Sr2IrNbO6 [C2/m]; DFT (r2SCAN); energy of formation -2.62 eV per atom
monoclinic CuGa15Si16O48 [Cm]; DFT (r2SCAN); energy of formation -2.41 eV per atom
orthorhombic Ba3Au3Zn2 [Cmcm]; DFT (r2SCAN); energy of formation -0.61 eV per atom
monoclinic CsCo3O6 [C2/m]; DFT (r2SCAN); energy of formation -1.38 eV per atom